{"formula": "clean Ru(0001)", "case": "reaction Ru(tmm)(CO)3 → Ru(tmm)(CO)2* + CO* (Ru(tmm)(CO)3 = tricarbonyl(trimethylenemethane)ruthenium) at a full inhibitor layer of benzoic acid (bound by PhCOOH → C7H5O2* + ½ H2; 1.9 per nm²), simulation cell cross-section 1.57 nm²", "xc": "r2SCAN+rVV10", "remark": "the inhibitors move aside, over an unknown barrier", "Bader charge of the reacting C atom at the transition state [e]": 0.72}
{"formula": "clean W(110)", "case": "reaction MoO2(acac)2 → C10H13MoO6* + H* (by C-H scission; MoO2(acac)2 = bis(acetylacetonato)dioxomolybdenum) at a full inhibitor layer of bis(dimethylamino)dimethylsilane (bound by SiMe2(NMe2)2 → SiC4H12N* + C2H6N*; 1.3 per nm²), simulation cell cross-section 1.48 nm²", "xc": "r2SCAN+rVV10", "remark": "the inhibitors move aside, over an unknown barrier", "Bader charge of the reacting C atom at the transition state [e]": -0.16}
{"formula": "TiN(111) covered by a complete O layer continuing the N sublattice, with H on one third of the O atoms", "case": "reaction Ru(PhEt)(Et-chd) → C16H21Ru* + H* (by C-H scission; Ru(PhEt)(Et-chd) = (1-ethyl-1,4-cyclohexadiene)(ethylbenzene)ruthenium), simulation cell cross-section 0.93 nm²", "xc": "r2SCAN+rVV10", "remark": "crowded by its periodic images", "Bader charge of the reacting C atom at the transition state [e]": -0.07, "Bader charge of the reacting H atom at the transition state [e]": 0.59}